Task: estimate the HSE06 ΔSCF result for a Si atom (bonded to 3 O at 1.60 to 1.66 Å and 1 Ga at 2.62 Å; 1.5 Å from the defect's centre; 1.8 Å into the amorphous SiO2 from the interface at the Ga face (0001) of GaN) at an O vacancy (charge 0; 1.2 Å into the amorphous SiO2 from the interface at the Ga face (0001) of GaN) in a stack of SiO₂/GaN (polar faces) (remark: atoms' shifts narrowly missed their lab check; one small model of the interface; the frozen core made Si's shifts 12% too large in test molecules).
Answer: change in the same atom's Si 2p binding energy on introducing the defect -0.40 eV

Task: estimate the rev-vdW-DF2 result for CH3NC(CH3)NCH2O adsorbed on Cu(111).
Answer: d_min(N–Cu), adsorbate N to surface Cu 1.95 angstrom, d_min(O–Cu), adsorbate O to surface Cu 2.00 angstrom, largest C-N bond length inside the adsorbate 1.46 angstrom, d_C–C of the adsorbed species 1.51 angstrom and internal C-O bond length of the adsorbate 1.40 angstrom

Q: What does ωB97M-V/SMD//B3LYP-D4 give for the third transition state in the aqueous cleavage of the Ge-H bond of Ge(GeH3)F2-H (a cluster model of germanium) by HF2⁻ (3 further explicit waters, etchant at 1 mol/L, associative path; at this point: Ge-H breaks and H transfer)?
A: The Ge–H(leaving group) Wiberg bond index is 0.37, the IAO-derived charge of the germanium center is 1.39 e and the IAO charge on the leaving H is -0.23 e.

Task: estimate the DFT-HSE06 result for L12 Pd₃Sc (space group Pm3̄m, cubic) (remark: not checked against measurements).
Answer: combined area of the spin-up and spin-down Fermi surfaces 20.4 Å⁻², ⟨vF⟩ 8.28 ×10⁵ m/s and density of states at the Fermi level 0.258 states/(eV atom)

Task: estimate the DFT (LDA) result for a parallel two-layer stack with ZrSe₂ (AbC) below and HfSe₂ (AbC) above (sites lettered from the bottom, anions in capitals, strained to a common lattice) (remark: not checked against measurements; rough, as the gap is nearly or fully closed).
Answer: VBM energy with the top-side vacuum level set to zero -5.543 eV and conduction band edge Ec relative to the vacuum level on the upper side -5.407 eV

Q: What does r2SCAN-D4//ωB97X-D3(BJ) give for gaseous AlH(nPr) (name: hydrido(propyl)aluminium) (remark: not checked against measurements)?
A: The vertical IE is 7.24 eV, the EA (vertical) is 0.45 eV, the EA (adiabatic) is 0.86 eV and the first VDE of the corresponding monoanion is 1.11 eV.

Task: estimate the DFT-r2SCAN result for interstitial H near the interface of amorphous SiO2 on amorphous InGaZnO4 (1.9 Å into the amorphous InGaZnO4 from interface 2, bonded to 1 O at charge +1, bonded to 1 Zn at charge -1, Fermi level at the VBM of amorphous InGaZnO4, against H2 molecules) (remark: one site in one model; not checked against measurements).
Answer: E_f (q = +1) -2.13 eV and E_f (q = -1) 2.66 eV

Task: estimate the optB88-vdW//r2SCAN+rVV10 result for the reaction O-H* + TiBr4 → O-TiBr3* + HBr on OH-terminated amorphous SiO₂ (4.1 OH nm⁻²) (1.45 nm² cell) (remark: not checked against measurements; one patch of a glass that a learned potential made; the slab has a lower form).
Answer: final-state energy with products adsorbed, relative to reactants at infinite separation -0.49 eV, ΔEr for non-interacting reactants going to non-interacting products -0.16 eV and energy cost of desorbing the volatile by-product 0.33 eV

Q: What does rev-vdW-DF2//r2SCAN+rVV10 give for SiH2(NHtBu)2 adsorbed on β-Si3N4(0001) with 6.0 F and 6.0 NH per nm² (coverage 0.67 per nm², intact) (remark: not checked against measurements)?
A: The E_slab+ads − E_slab − E_ads,free is -0.60 eV.

Task: estimate the ωB97M(2)//PBE0-D3(BJ) result for the gas-phase reaction TiCp(NMe2)3 + H2 → TiH(NMe2)3 + CpH (remark: not checked against measurements).
Answer: one-step activation enthalpy at 298 K relative to the separated reactants 210.3 kJ/mol

Q: What does LAK + Landauer transport give for Zn at the Σ3 STGB (boundary plane (111), tilt axis [11̄0]) in bcc Mo (substituting for Mo, 2.91 solute atoms per nm²) (remark: the same calculation in r2SCAN missed its lab check on pure metals' clean boundaries; may not be converged)?
A: The solute-induced increase in specific grain boundary resistance is 0.101 fΩ m², the specific resistance is 0.908 fΩ m², the mean electron reflection probability is 51.4 % and the areal Landauer conductance is 0.5657 ×10¹⁵ S/m².

Task: estimate the scalar-relativistic ωB97M-V result for a neutral Pb atom interacting with a neutral Bi atom in vacuum (lowest electronic state found, relative to the separate atoms) (remark: not checked against measurements).
Answer: pair interaction energy at an interatomic distance of 1 Å 456.1 eV and pair interaction energy at an interatomic distance of 1.1 Å 291.7 eV

Q: What does HSE06 on r2SCAN geometries give for a Ga atom (bonded to 4 O; 3.50 Å from the defect) at an O vacancy holding one H (charge -1; as H on metal; the missing O was bonded to 2 In and 1 Ga; nearest metals In at 1.6 Å, In at 2.0 Å, In at 2.9 Å, In at 3.5 Å and Ga at 3.5 Å) in amorphous InGaZnO₄ with a low mass density of 5.24 g cm⁻³ (remark: such values missed their lab check; a learned potential made the glass; metals trap two of the electrons, and in HSE06 such forms are almost never as stable as charge +1)?
A: The ⁷¹Ga quadrupolar coupling constant C_Q is -17.0 MHz.

Task: estimate the PBE0-D3(BJ)//ωB97X-D3(BJ) result for the reactant complex of the gas-phase abstraction Ru(cymene)(chd) + H → Ru(cyclo[C(C(CH3)2)CHCHC(CH3)CHCH])(chd) + H2 (doublet; chd: 1,3-cyclohexadiene, cymene: p-cymene) (remark: not checked against measurements).
Answer: H − H(separated reactants) at 298 K -78.4 kJ/mol

Task: estimate the r2SCAN-D4//ωB97X-D3(BJ) result for the gas-phase dissociative ionization e⁻ + Si(OMe)3(StBu) → Si(OMe)3 + StBu⁺ (rearranged) + 2 e⁻ (remark: not checked against measurements).
Answer: 0 K thermochemical threshold energy 10.09 eV

Task: estimate the DFT-PBEsol result for the band of the symmetric C-H stretch of CH3 bonded to N (3 modes per cell) at the reacting site after the step Si-H* + Hf(NEtMe)4 → Si-Hf(NEtMe)3* + HNEtMe on H/Si(100)-(2×1) at 1 ML coverage (one H on each dimerized Si) (1.2 nm² cell) (remark: not checked against measurements; the product may have lower forms).
Answer: IR band intensity per simulation cell (electric field along the surface normal) 8.4 km/mol